Calculated properties

Task: estimate the PBE result for tetragonal TiTa₃Co₈ (space group P4̄m2) (remark: doubtful: it includes the strain energy of another functional's geometry).
Answer: heat of formation -0.2 eV per atom

Task: estimate the LDA result for rhombohedral Au₃AsS₃ (space group R3c) (remark: doubtful: it includes the strain energy of another functional's geometry).
Answer: heat of formation -0.1 eV per atom

Q: What does LDA give for tetragonal PbGeO₂ (space group P4/nmm) (remark: doubtful: it includes the strain energy of another functional's geometry)?
A: The heat of formation is -1.3 eV per atom.

Q: What does PET-OMat-S (machine-learned potential) give for rhombohedral VNbCN (space group R3m)?
A: The heat of formation is -0.7 eV per atom.

Task: estimate the LDA result for orthorhombic Pb₃Ga₅ (space group C222).
Answer: heat of formation 0.1 eV per atom

Q: What does LDA give for TaReS2Se2 (space group P-6m2) (remark: doubtful: it includes the strain energy of another functional's geometry)?
A: The heat of formation is -0.6 eV per atom.

Task: estimate the PBE result for rhombohedral InAlCuO₄ (space group R3m).
Answer: heat of formation -1.7 eV per atom

Task: estimate the PET-OMAD-S (machine-learned potential) result for cubic Cs₂TaNbS₆ (space group Fm3̄m).
Answer: heat of formation -1.1 eV per atom

Task: estimate the PET-MAD-S 1.6+D3(BJ) (machine-learned potential) result for HfSSe (space group C2/m).
Answer: heat of formation -1.7 eV per atom

Q: What does MACE-MPA-0 (machine-learned potential) give for orthorhombic PdIn₃ (space group Immm)?
A: The heat of formation is -0.2 eV per atom.

Task: estimate the PET-OMat-S (machine-learned potential) result for rhombohedral Ga₅P₃As₂ (space group R3m).
Answer: heat of formation -0.4 eV per atom

Task: estimate the PBE result for orthorhombic Ru₂Cl₃I₃ (space group Amm2) (remark: doubtful: it includes the strain energy of another functional's geometry).
Answer: heat of formation -0.4 eV per atom

Task: estimate the PBE+D3(BJ) result for trigonal Ga₄Se₃S (space group P3m1).
Answer: heat of formation -0.6 eV per atom

Q: What does PBE give for tetragonal ErFe₂As₂ (space group P4/nmm)?
A: The heat of formation is -0.5 eV per atom.

Q: What does LDA give for Si3CGe2 (space group P3m1)?
A: The heat of formation is 0.3 eV per atom.

Q: What does PBE+U give for hexagonal Mg₄FeGaO₇ (space group P6₃/mmc)?
A: The heat of formation is -2.6 eV per atom.

Q: What does PBE+D3(BJ) give for hexagonal NaLiBa₂Bi₂ (space group P6̄2m)?
A: The heat of formation is -0.9 eV per atom.

Task: estimate the WC result for trigonal PbOsPAs (space group P3m1).
Answer: heat of formation 0.2 eV per atom

Q: What does PET-OMat-S (machine-learned potential) give for trigonal NbHfSTe₃ (space group P3m1) (remark: doubtful: it includes the strain energy of another functional's geometry)?
A: The heat of formation is -0.7 eV per atom.

Task: estimate the RPBE result for trigonal MgCo₂O₃ (space group P3m1) (remark: not the ground state; doubtful: it includes the strain energy of another functional's geometry).
Answer: heat of formation -1.2 eV per atom

Q: What does r²SCAN give for trigonal Ga₃Te₂S (space group P3̄m1)?
A: The heat of formation is -0.2 eV per atom.

Q: What does PW91 give for rhombohedral LiHTaNbO₆ (space group R3)?
A: The heat of formation is -2.3 eV per atom.

Q: What does PBE give for cubic Mg₃TiNi₂ (space group Fd3̄m)?
A: The heat of formation is -0.3 eV per atom.

Task: estimate the MACE-MPA-0 (machine-learned potential) result for 211 MAX phase Nb₂CAl.
Answer: heat of formation -0.6 eV per atom